Q: What does DFT-PBE give for WCu$_5$ in P6$_3$22, No. 182 (P = 6 GPa)?
A: The density of electronic states g(E) within roughly 0.4 eV on either side of the Fermi level is 0.664 states/eV per atom.

Q: What does PBEsol0 give for In$_3$GaSbAs$_3$ in Pmm2, No. 25 ((001)-plane biaxial strain: +2%)?
A: The theoretical direct band gap is 0.689 eV.